Computed values

We ran vdW-DF2 on SiH2Cl2/TiN(100), clean surface (coverage 0.86 per nm², intact) (remark: at best metastable, as a reacted form is lower in r2SCAN+rVV10) and found that its shortest bond from adsorbate Si to surface N is 1.75 Å.
When SiH2(NMe2)2 adsorbed on bare cubic TaN(100), distorted (coverage 0.65 per nm², intact) is calculated with rev-vdW-DF2 (remark: the thin slab distorts; the surface is metastable, as it has a lower form), the shortest bond from adsorbate Si to surface N is 1.75 Å.
When SiH2I2(ads) on β-Si3N4(0001), surface termination 6.0 NH2/nm² + 6.0 NH/nm² (coverage 0.67 per nm², intact) is calculated with r²SCAN+rVV10, the shortest bond from adsorbate Si to surface N is 1.97 Å, the shortest hydrogen bond donated by surface N-H groups, H···I distance is 2.88 Å, the maximum adsorption-induced I–Si bond length change is 0.270 Å and the maximum adsorption-induced Si–H bond length change is 0.001 Å.